According to LAK on r2SCAN geometries, an O atom (bonded to 1 In and 3 Zn; 2.81 Å from the defect) at interstitial H (charge +1; as a hydroxyl; nearest metals Zn at 2.3 Å, Zn at 2.4 Å, In at 2.5 Å, Zn at 2.5 Å and Zn at 2.6 Å) in amorphous In-Zn mixed oxide with a molar In-to-Zn ratio of 1:2 (remark: such values missed their lab check; a learned potential made the glass) has a ¹⁷O NMR quadrupolar coupling parameter C_Q of -1.36 MHz. According to r2SCAN, cleavage along a (001) plane doped with Al at Mo sites in tetragonal MoSi$_2$ (molybdenum disilicide) [I4/mmm] (C11b structure, 2.44 Al per nm² or 1 per 4 primitive cells of the plane, charge-neutral cell, cleaved between atomic planes 1.33 Å apart, Si-terminated on both sides) has a normal traction T$_n$ at rigid opening δ = 2.2 Å of 4.08 GPa. According to PBEsol, polar orthorhombic (Pca21) ZrO2 with La on 6.25% of the cation sites and Nb on 6.25% of the cation sites (clamped to the polar phase's (001) plane at +2% biaxial strain, in its own lowest orientation, one quasi-random Zr28La2Nb2O64 cell) (remark: not checked against measurements) has a shortest pseudocubic lattice parameter of 5.024 Å, a pseudocubic lattice parameter b$_{pc}$, with a$_{pc}$ ≤ b$_{pc}$ ≤ c$_{pc}$ of 5.188 Å and a longest pseudocubic lattice parameter of 5.383 Å. At the HSE06 level, the Cl–vacancy complex (Cl$_{\mathrm{O}}$–Vac$_{\mathrm{O}}$) in monoclinic zirconia (charge 0, spin 1/2, on the O site with 3 Zr at a mean 2.09 Å and the O site with 3 Zr at a mean 2.09 Å, about C1 symmetry, nucleus: Zr with 7 O at 2.06 to 2.25 Å, 3.36 Å from the atom with the most spin) (remark: hardly checked against measurements for such a metal; much of the isotropic part may be the PAW potential's error; the isotropic part is numerically unsure by about 3 MHz; the orbital term is left out, and may be large; the isotropic part lacks core polarization) shows a zirconium-91 principal hyperfine coupling (smallest in magnitude) of -4.54 MHz, an A(⁹¹Zr) principal value (middle in magnitude) of -5.93 MHz and an A(⁹¹Zr) principal value (largest in magnitude) of -7.14 MHz. At the r2SCAN + T-matrix and Boltzmann transport level, Al at an interstitial site in zinc-blende gallium antimonide [F-43m] (defects of charge +1 at 1 × 10²⁰ cm⁻³, no scattering by free electrons or holes) (remark: this method missed its lab check on dopants that give free carriers; the defect's scattering is probably a little low) shows an avg. phonon-defect scattering rate (ΔIFC only, f = 0.5 THz) of 0.059 ns⁻¹, an avg. phonon-defect scattering rate (ΔIFC only, f = 1 THz) of 1.7 ns⁻¹, an avg. phonon-defect scattering rate (ΔIFC only, f = 1.5 THz) of 49 ns⁻¹, an avg. phonon-defect scattering rate (ΔIFC only, f = 2 THz) of 53 ns⁻¹ and an avg. phonon-defect scattering rate (ΔIFC only, f = 3 THz) of 47 ns⁻¹. According to r2SCAN on HSE06 geometries, the B–B complex (B$_{\mathrm{N}}$–B$_{\mathrm{N}}$) in h-boron nitride [P6$_3$/mmc] (at the measured lattice, charge -1, spin 1/2, about Cs symmetry, nucleus: B with 4 B at 1.56 to 1.82 Å, part of the defect and with the most spin, mean of 2 alike) has a nuclear quadrupole coupling constant of ¹¹B of -2.69 MHz and an atomic spin population (Voronoi partitioning) of 0.194 electrons. At the DD-PBE0 on HSE06 geometries level, Ru at the Ga position in hexagonal gallium nitride (charge -1, spin 2, about Cs symmetry, nucleus: N with 3 Ga at 1.90 Å and 1 Ru at 2.13 Å, 2.13 Å from the atom with the most spin) (remark: the ground state is unsure) shows an a$_{iso}$(¹⁴N) of 3.87 MHz, a ¹⁴N anisotropic hyperfine constant b (A∥ = a + 2b) of 0.67 MHz, a ¹⁴N nuclear quadrupole coupling constant of -0.95 MHz and an atomic spin population (Voronoi partitioning) of 0.161 electrons. According to r2SCAN, ZnO:S (wurtzite, 8.33% of anion sites substituted) (fully relaxed Zn$_{48}$O$_{44}$S$_4$ supercell) (remark: not checked against measurements) has a longitudinal acoustic velocity along c (open circuit) of 6.45 km s⁻¹. At the transition-state theory on RPBE//r2SCAN+rVV10 level, the etch step (*NH)(*O)SiF2 + HF(g) + NH3(g) → (*NH)SiF3 + *OH + NH3(g) (HF breaking the Si-O back bond, with NH3 as the proton's relay; once the site has reacted with 1 HF) on amorphous Si2N2O with 1.7 NH2, 3.4 OH and 3.4 NH per nm² (at the Si that starts bonded to F at 1.58, F at 1.60, O at 1.62 and N at 1.68 Å, whose 1.62 Å bond breaks, 1.18 nm² cell) (remark: r2SCAN+rVV10 missed its lab check on barriers; a higher saddle may lie on the way; a proton is already shared or passed in the adsorbed state; its edge-sharing tetrahedra may be unusually reactive; one patch of a glass that a learned potential made; one site of one small amorphous model; the surface is metastable, as it has a lower form) shows a decadic logarithm of the barrier-crossing rate constant in s⁻¹ from the adsorbed state at 25 °C of -25.6, a decadic logarithm of the barrier-crossing rate constant in s⁻¹ from the adsorbed state at 250 °C of -9.8 and a decadic logarithm of the barrier-crossing rate constant in s⁻¹ from the adsorbed state at 600 °C of -1.4. According to transition-state theory on HSE06-D3(BJ)//r2SCAN+rVV10, the reaction OH* + AcOH → OAc* + H2O (surface group's replacement) on hydroxylated rutile SnO$_2$(110) with 4.7 on-top OH and 4.7 bridging OH per square nanometre (in-plane supercell area 1.29 nm²) (remark: not checked against measurements; sensitive to the slab's thickness) has a log10 r (r in s⁻¹ per free site), from the gas phase at 1 Torr and 100 °C of -4.3, a log10 r (r in s⁻¹ per free site), from the gas phase at 1 Torr and 200 °C of -3.5, a log10 r (r in s⁻¹ per free site), from the gas phase at 1 Torr and 300 °C of -2.9, a log10 r (r in s⁻¹ per free site), from the gas phase at 1 Torr and 400 °C of -2.5, a log k (base 10, s⁻¹) referenced to the adsorbed state, T = 100 °C of -1.6 and a log k (base 10, s⁻¹) referenced to the adsorbed state, T = 200 °C of 1.2. At the rev-vdW-DF2 level, the reaction SiH3CH3* → SiH2CH3* + H* on Si-terminated IrSi(011) (axes b < a < c) precovered with 8.9 CH3 per nm² (1.57 nm² cell) (remark: the layer has a lower arrangement that the search missed; counts from the reactant's rearranged layer; the top may be too high, as its layer is in a higher form than the reactant's) shows a Si-H separation at the saddle point for the dissociating bond of 1.85 Å, an abs(ν$_{imag}$) at the TS, rigid slab of 911 cm⁻¹, a q$_{Bader}$(ads) at the TS of -0.20 e and a ZPE(TS) − ZPE(reactant state) of -0.05 eV. According to PBEsol ΔSCF on r2SCAN+rVV10 geometries, a Br atom (bonded to 4 Ta of the surface) of reacted HBr (split into Br (on Ta) and H (on Ta)) on pristine Ta(110) (θ = 0.81 nm⁻²) (remark: not checked against measurements; other products may be lower) has a Br 3d5/2 binding energy shift relative to Br bonded to H in gas-phase HBr (work function of the adsorbate-free surface added) of -2.35 eV. At the PBEsol on rescaled r2SCAN geometries level, the Cu-N pair (Cu on Ir's site and interstitial N) in Ir [Fm-3m] (108-site supercell, 4.25 Å apart, sharing 1 host neighbour, N beside 4 Ir) (remark: not checked against measurements) shows a binding energy of the complex (positive if association is favoured) of 0.078 eV. According to r2SCAN, the Cl–P complex (Cl$_{\mathrm{C}}$–P$_{\mathrm{C}}$) in 4H-silicon carbide [P6$_3$mc] (4H polytype, charge 0, on the C site with 4 Si at 1.88 to 1.90 Å and the C site with 4 Si at 1.89 Å, atom: Cl with 4 Si at 2.18 to 2.70 Å, part of the defect) has a ground-state partial charge on chlorine from Bader analysis of -0.88 e. According to r2SCAN, iridium interstitial in amorphous Zn$_2$SiO$_4$ (charge state q = -1, lowest-energy site per supercell, averaged over supercells) (remark: this method missed its lab check; a learned potential made the glass) has a minimum interatomic distance to Ir of 2.02 Å. According to r2SCAN on r2SCAN+rVV10 geometries, 2H-WS2 (P63/mmc) with N on 1% of the S sites (3.7×10²⁰ cm⁻³) (bulk layered crystal, periodic array of neutral dopants, at the undoped r2SCAN+rVV10 lattice, no spin-orbit coupling) (remark: not checked against measurements; the mass is rough, as the band is strongly mixed) has a Fermi-surface band velocity as a fraction of the undoped band's, corrected for folding by the dopant superlattice of 0.82. At the PBEsol on r2SCAN+rVV10 geometries level, (0001)-oriented wurtzite ZnO between shorted (111)-oriented silver electrodes (8-cation-layer film, fcc Ag electrodes strained to the film's lattice, monodomain, sharp interfaces) (remark: not checked against measurements; sensitive to the k-mesh; a band edge is near the Fermi level in r2SCAN+rVV10, so carriers may spill into the film) shows a normal component of the electric field within the film (negative if directed against the polarisation) of -1.5 MV/cm. At the ωB97X-D3(BJ) level, MoCl$_5$ + Al(N(CH$_3$)$_2$)3 → Mo(N(CH$_3$)$_2$)Cl$_4$ + Al(N(CH$_3$)$_2$)2Cl (ligand exchange, gas phase) shows a d(Mo–N) of the new bond in the first product of 1.84 Å, a Mayer bond order of the new Mo-N bond in the first product of 1.39, a Mo Hirshfeld charge (first product) of 0.70 e, a length of the new aluminum–chlorine bond in the second reaction product of 2.10 Å, a Mayer bond order of the new Al-Cl bond in the second product of 1.13 and a Hirshfeld partial charge q(Al) in the second product of 0.57 e. According to ωB97M-V//ωB97X-D3(BJ), the reactant complex of the gas-phase oxidative addition Ru(acac)2(CO) + SiH2Cl2 → RuH(SiHCl2)(acac)2(CO) (singlet; acac: acetylacetonate) (remark: not checked against measurements) has a ΔH(298 K) relative to separated reactants of -56.5 kJ mol⁻¹. According to transition-state theory with Eckart tunneling on ωB97M-V//ωB97X-D3(BJ), the oxidative addition step Rh(acac)(CO) (g) + H$_2$S (g) → RhH(acac)(SH)(CO) (g) (acac: acetylacetonate) (remark: this method missed its lab check on rates; in ωB97M-V at 300 °C it's limited by collisions, so only an upper bound; overstated, as the saddle lies below the reactants; may be far slower at low pressure) has a log10 of the reaction efficiency k/k$_{coll}$ at 100 °C in the high-pressure limit of 0.0, a log10 of the reaction efficiency k/k$_{coll}$ at 200 °C in the high-pressure limit of 0.0, a log10 of the reaction efficiency k/k$_{coll}$ at 300 °C in the high-pressure limit of 0.0 and a log10 of the reaction efficiency k/k$_{coll}$ at 400 °C in the high-pressure limit of 0.0. At the rev-vdW-DF2 level, Al(C$_2$H$_5$)(CH$_3$O)(ads) → Al(CH$_3$O)(ads) + C$_2$H$_5$(ads) on Al-terminated ZrAl3-type ZrAl$_3$(110) (remark: this method puts whole depositions too far uphill) shows an energy change of the surface reaction, each species adsorbed on its own of 0.72 eV. At the harmonic transition-state theory on r2SCAN+rVV10//rev-vdW-DF2 level, the reaction Ru(Me-amd)2(CO)2* → Ru(CH3NC(CH3)NCH2)(Me-amd)(CO)2* + H* on Ru/Si-terminated CsCl-type RuSi(110) (Me-amd: N,N'-dimethylacetamidinate) (remark: the same calculation in rev-vdW-DF2 missed its lab check on barriers; the barrier may be too low, as DFT didn't follow the whole path) shows a decadic logarithm of the forward rate coefficient in s⁻¹ at 200 °C of 2.5, a decadic logarithm of the forward rate coefficient in s⁻¹ at 300 °C of 4.1, a decadic logarithm of the forward rate coefficient in s⁻¹ at 400 °C of 5.2, a 300 °C reverse rate constant per site at unit coverages, log10(k/s⁻¹) of -8.0 and a log10 γ at 300 °C, γ = reaction probability per gas-surface collision of -5.3. According to r2SCAN ΔSCF, the Sn–Ti complex (Sn$_{\mathrm{Hf}}$–Ti$_{\mathrm{Hf}}$) in m-hafnium oxide (charge 0, atom: O with 1 Sn at 2.02 Å, 1 Hf at 2.04 Å and 1 Ti at 2.05 Å, 2.0 Å from the defect) (remark: such values missed their lab check) has a ΔE$_B$(O 1s) relative to the same site in the perfect lattice of 0.05 eV, an O 1s core-level binding energy shift relative to the average over O sites in the perfect crystal of -0.19 eV, an O 1s initial-state CLS vs. the equivalent site in defect-free bulk of 0.28 eV and a final-state relaxation contribution to the O 1s BE shift from the perfect-lattice value at the same site of -0.23 eV. According to LAK on r2SCAN geometries, an O atom (bonded to 1 In, 1 Ga and 1 Zn; 3.09 Å from the defect) at an O vacancy holding one H (charge -1; as H on metal; the missing O was bonded to 2 In, 1 Ga and 1 Zn; nearest metals Zn at 1.9 Å, In at 2.3 Å, In at 2.3 Å, Ga at 2.5 Å and In at 3.4 Å) in amorphous InGaZnO_x (In/Ga/Zn molar ratio 1/2/1) (remark: such values missed their lab check; a learned potential made the glass; it may ionize in a larger cell; metals trap two of the electrons, and in HSE06 such forms are almost never as stable as charge +1) has a ¹⁷O NMR quadrupolar coupling parameter C_Q of 2.56 MHz.